Computed values

ZrHfS$_{2}$Te$_{2}$ [Cm], nanosheet, number of layers: 2
functional: r²SCAN+D3(BJ)
cleavage energy E$_{cl}$: 0.4 J m-2

Mo$_{6}$Nb [R-3], neutral oxygen at an interstitial site, 35-site supercell, μ_Nb at the Nb-rich limit
functional: PBEsol
E$_{form}$: -0.2 eV